Formula	Symmetry	Case	Functional	Maximum distance from Co to its first-shell neighbors [Å]	Strain along the (100) plane normal [%]
RuCo2NiSi8	C2/m	-2% biaxial strain in the (100) plane	r²SCAN	2.309	2.027